Computed values

LDA gives Co2Al3 (P-3m1, #164) a cell volume per atom of 13.0 Å3/atom.